First-principles data

Ta₄AlC₃ (0001)/BaSe (100) | r2SCAN+rVV10 (remark: this method failed a lab check: work of separation) | work of separation W_sep: 1.21 J/m2
P63/mmc C(0001) on P4/nmm PrSF(001) | r2SCAN+rVV10 (remark: this method failed a lab check: work of separation) | work of separation W_sep: 0.299 J/m2